Simulation summary

According to r2SCAN+U, CoBO3 (R-3c, rhombohedral) has a transport spin polarization for the optimal current direction of 0.0 %, a largest altermagnetic band splitting of 0.00 eV and a mean altermagnetic spin-splitting energy ⟨ΔE⟩ of 0.000 eV. At the r²SCAN level, MgPbF6 (R-3, rhombohedral) shows a crystal density of 5.23 g/cc, a formation energy with respect to competing phases of -46 meV per atom and a crystal binding energy relative to isolated atoms of 3.98 eV/atom. According to r²SCAN, CuLuTe2 (P3m1, trigonal) has a calculated E_gap of 0.90 eV. At the r²SCAN level, Fe2Ni3GeO8 (R3m, rhombohedral) shows a net magnetization of 0.43 Bohr magnetons per atom. According to HSE, Mg2Cu2S3 (R-3m, rhombohedral) has a calculated E_gap of 2.70 eV. At the r²SCAN level, rock-salt AgBr (Fm-3m) shows an optical dielectric constant calculated with r2SCAN of 5.27. Experimentally, it has an electronic permittivity of 4.6. At the r2SCAN+rVV10 level, Li2Rb3Cs2F7 (I4/mmm, tetragonal) shows a formation energy with respect to competing phases of 29 meV per atom. At the GGA-PBEsol level, GaFeCr4Si2 (I4/mcm, tetragonal) shows an enthalpy of formation of -0.24 eV/atom. According to r2SCAN+U fit to orders, mean field, FeGeF8 (C2/m, monoclinic) (transition: Néel) has a mean-field Néel temperature T_N from energy mapping of 29 K. According to GGA-PBE, MgGd2Si2 (P4/mbm, tetragonal) has a modulus of rigidity (G) of 55 GPa and a Young's modulus E of 131 GPa. At the r²SCAN level, InLi5O4 (Fmmm, orthorhombic) shows a crystal density of 3.49 g/cc, a formation energy with respect to competing phases of 109 meV per atom and a crystal binding energy relative to isolated atoms of 4.03 eV/atom. At the r2SCAN+U level, Tc2MnCaO6 (Pmc21, orthorhombic) shows a net magnetization of 0.00 Bohr magnetons per atom. At the r²SCAN level, La2Co3I (P-3m1) shows an enthalpy of formation of -0.51 eV/atom. At the GGA-PBE level, Pr2SiB5 (Cmmm, orthorhombic) shows an enthalpy of formation of -0.46 eV/atom. At the r2SCAN+rVV10 level, TlScZrS6 (C2/m) shows a calculated E_gap of 1.23 eV. At the r²SCAN level, GaPtHf (P63/mmc, hexagonal) shows an enthalpy of formation of -0.95 eV/atom.